Computed values

BiGaPSb in Pmm2 / LDA (VWN) / D(E) averaged from about 0.2 eV below to about 0.2 eV above EF 0.387 states/eV per atom / mean Fermi speed 5.245 10⁵ m/s